Task: estimate the GFN1-xTB (tight binding) result for ordered Ga0.2Al0.8P [No. 8] (+1% biaxial strain in the (001) plane).
Answer: average volume per atom 21.9 Å3/atom

Q: What does DFT (r2SCAN) give for ZrSnO4 [No. 30] (on the lattice of TiSnO4)?
A: The electron band mass is 0.61 m_0.

Task: estimate the GFN1-xTB (tight binding) result for CSi5 [P3m1].
Answer: single-crystal elastic constant C44 45.05 GPa, ν_VRH 0.293, empirical-model Hv 6.636 GPa, longitudinal sound speed in the polycrystalline material 8.075 km/s, transverse wave speed c_T in a polycrystalline solid 4.366 km/s and Debye temperature from elastic constants 550.5 K

Task: estimate the MACE-MPA-0 (machine-learned potential) result for boron subphosphide [No. 166] (at 1.5 GPa).
Answer: average volume per atom 8.9 Å3/atom

Task: estimate the DFT (PBE) result for magnesium chromite [No. 36] (-0.5% uniaxial strain along [001]).
Answer: electron band mass 2.02 m_0

Task: estimate the DFT (LDA) result for La2Ta2O9 [C2/m] (remark: doubtful: it includes the strain energy of another functional's geometry).
Answer: formation energy -3.20 eV per atom

Q: What does DFT (PBEsol) give for IrPt3Si4 [No. 6]?
A: The mass per unit volume is 12.61 g/cm3, the average nearest-neighbor distance is 2.410 Å, the length of lattice vector a is 5.479 Å, the b-axis length is 3.593 Å, the lattice constant c is 5.954 Å and the β angle of the conventional unit cell is 90.33 deg.

Task: estimate the hybrid DFT (HSE06) result for cubic perovskite AlBiO3 [Pm-3m].
Answer: theoretical band-gap energy 2.83 eV

Q: What does MACE-MPA-0 (machine-learned potential) give for Cr3MnSi4 [R3] (+0.8% biaxial strain in the (0001) plane)?
A: The average volume per atom is 12.5 Å3/atom.

Task: estimate the PBE+D4 result for InGaNSb [No. 156].
Answer: average volume per atom 21.9 Å3/atom

Task: estimate the DFT (LDA) result for Bi2SbTe3 [No. 164].
Answer: length of lattice vector a 4.716 Å, lattice constant c 9.575 Å, mass per unit volume 8.305 g/cm3 and average nearest-neighbor distance 3.147 Å

Q: What does DFT (PBEsol) give for Hf2Zr3Ti3N8 [P2/m] (-3% biaxial strain in the (001) plane)?
A: The maximum first-shell N–neighbour separation r_max is 2.326 Å and the lattice strain Δd/d_0 of the (001) planes is 1.237 %.